Calculated properties

otherwise Br-covered Si(001)-2×1, reaction Si2H6(g) → SiH3* + SiH3* (dissociative adsorption) at the two atoms of one dimer (bare Si and bare Si), 2.36 nm² cell | transition-state theory on rev-vdW-DF2//r2SCAN+rVV10 (remark: r2SCAN+rVV10 missed its lab check on barriers) | log₁₀ of the first-order rate constant for reaction from the adsorbed state, in s⁻¹, at 800 °C 8.8 | log₁₀ of the first-order rate constant for reaction from the adsorbed state, in s⁻¹, at 1000 °C 9.3
amorphous SiO2 surface with an OH density of 4.1 nm⁻², etch step (*O)3Si(OH) + HF(g) + HF(g) → (*O)3SiF + HF(g) + H2O(g) (HF replacing OH, with a second HF as the proton's relay), reactant-state bonds at one Si centre: r(Si–O) = 1.60/1.63/1.64/1.64 Å, cell area = 1.45 nm² | transition-state theory on RPBE//r2SCAN+rVV10 (remark: r2SCAN+rVV10 missed its lab check on barriers; one patch of a glass that a learned potential made; one site of one small amorphous model; the products lie above the transition state; the surface is metastable, as it has a lower form) | log10 of the first-order rate constant in s⁻¹ for reaction of the adsorbed reactant at 25 °C -4.1 | log10 of the first-order rate constant in s⁻¹ for reaction of the adsorbed reactant at 250 °C 2.4 | log10 of the first-order rate constant in s⁻¹ for reaction of the adsorbed reactant at 600 °C 5.8